Simulation summary

- Pb<sub>2</sub>SnSSe<sub>2</sub> in P3m1, (11-20) facet, 8.6-Å-thick slab: PET-MAD-S 1.6 (machine-learned potential) surface formation energy 0.22 J/m2
- PdAu3 in I4/mmm, neutral Pd vacancy, 32-atom cell, Au-rich: PBEsol formation energy 0.64 eV
- CrMnO4 in Cmmm: r2SCAN near-Fermi-level density of states (DOS, window half-width ≈ 0.4 eV) 0.236 states/eV per atom, spin polarization P close to the Fermi level -93.05 %, largest on-site spin moment 2.329 μ_B
- orthorhombic Cu<sub>2</sub>GeSe<sub>3</sub>, (1 0 0) facet, 10.1-Å-thick slab: r2SCAN (remark: doubtful: so small a gap may close between the k-points) computed E<sub>gap</sub> 0.06 eV; vs measured: bulk Cu2GeSe3 (Imm2): band gap = 0.8 eV (thermal gap)
- Mg<sub>4</sub>GeSiO<sub>8</sub> in P3m1, neutral oxygen vacancy (site 1 of 4), pure-element reservoirs, 28-atom supercell: MACE-MPA-0 (machine-learned potential) formation energy 4.48 eV
- SrO, (001)-oriented slab, thickness ≈ 13 Å: HSE03 computed E<sub>gap</sub> 3.27 eV
- BiSbSeTe2 in R3m, sheet, 2 layers: PBE+D3(BJ) (remark: doubtful) E<sub>vac</sub> − E<sub>CBM</sub> 4.44 eV
- MnNiTiO<sub>4</sub> in Imma: PBEsol (remark: not the ground state) average bond length from Mn to its 6 closest atoms 2.095 Å